Q: What does ωB97M-V/SMD//B3LYP-D4 give for Ge–O scission in SiGe oxide by F⁻(aq) (cluster model: GeF3-OSiH3) (3 extra explicit H2O, [etchant] = 1 M, associative pathway) (remark: this method missed its lab check)?
A: The electronic energy of the fourth transition state relative to the separated reactants (Ge-O breaks) is -127.1 kJ/mol and the electronic energy of the product complex relative to the separated reactants is -150.7 kJ/mol.